Calculated properties

Q: What does r2SCAN+rVV10 give for GeCl4 adsorbed on Cl-terminated Si(100)-(2×1) with one Cl per dimer atom (coverage 0.85 × 10¹⁴ cm⁻², molecular state) (remark: not checked against measurements)?
A: The ΔE_ads (negative means binding) is -0.30 eV.

Task: estimate the optB88-vdW//rev-vdW-DF2 result for CH3Br* on Al-terminated Al3Ti(110) (remark: the same calculation in rev-vdW-DF2 missed its lab check).
Answer: binding energy to the surface (negative if bound) -0.40 eV and formation energy relative to CH4(g), HBr(g) and H2(g) 0.33 eV

Q: What does optB88-vdW//rev-vdW-DF2 give for atomic I adsorbed on Si-terminated CoSi2(111) precovered with 16.1 Si per nm² (surface cell area 1.12 nm²) (remark: the same calculation in rev-vdW-DF2 missed its lab check on clean surfaces)?
A: The binding energy to the surface (negative if bound) is -2.56 eV and the change in adsorption energy relative to the clean surface (positive = weaker binding) is -0.10 eV.

Q: What does r2SCAN+rVV10 give for H2Se(ads) on a-Al2O3, OH site density 7.2 /nm² (coverage 0.90 × 10¹⁴ cm⁻², molecular state) (remark: not checked against measurements; one small patch, and a learned potential made the glass; the surface is metastable, as it has a lower form)?
A: The ΔE_ads (negative means binding) is -0.58 eV.

Task: estimate the HSE06-D3//r2SCAN+rVV10 result for HI adsorbed on the clean anatase TiO2(101) surface (coverage 0.86 × 10¹⁴ cm⁻², molecular state) (remark: not checked against measurements; at best metastable, as a reacted form is lower in r2SCAN+rVV10).
Answer: ΔE_ads (negative means binding) -0.64 eV

Q: What does RPBE-D3//r2SCAN+rVV10 give for TMSCl on clean MgO(100) (coverage 0.71 × 10¹⁴ cm⁻², molecular state) (remark: not checked against measurements; at best metastable, as a reacted form is lower in r2SCAN+rVV10)?
A: The ΔE_ads (negative means binding) is -0.61 eV.

Task: estimate the rev-vdW-DF2//r2SCAN+rVV10 result for PhSH adsorbed on bare Cu2O(111) (coverage 0.81 × 10¹⁴ cm⁻², molecular state) (remark: not checked against measurements).
Answer: ΔE_ads (negative means binding) -1.55 eV

Task: estimate the r2SCAN+rVV10 result for MeNH2 adsorbed on bare NiSi(010), in the setting Pnma, whose b is the shortest axis (coverage 0.89 × 10¹⁴ cm⁻², molecular state) (remark: not checked against measurements; the thin slab distorts; the surface is metastable, as it has a lower form).
Answer: ΔE_ads (negative means binding) -1.64 eV